Computed values

NOF6B [P1] by HSE06 → calculated band gap Eg 3.87 eV
Sn2GaFe3 [P6/mmm] by r2SCAN → V/N 17.1 A^3/atom